{"compound": "one Re atom on free-standing monolayer 1H-MoS₂ with O substituting both S atoms of one column", "method": "rev-vdW-DF2 on r2SCAN+rVV10 geometries", "remark": "not checked against measurements", "out-of-plane migration barrier through the layer, starting at the deepest site [eV]": 3.13}